First-principles data

the reaction HI* → H* + I* on Ru(0001) precovered with 2.5 acac per nm² (1.59 nm² cell, acac: acetylacetonate) was studied in r2SCAN+rVV10//rev-vdW-DF2 (remark: the same calculation in rev-vdW-DF2 missed its lab check on clean surfaces' barriers; the layer rearranges into a higher form than its reference, and a lower one may exist; a lower path, on which other bonds change too, may exist; any barrier to entering the layer is left out; the saddle is mainly another motion than the bond's breaking), where its transition-state energy relative to the gas-phase reactant equals -0.16 eV.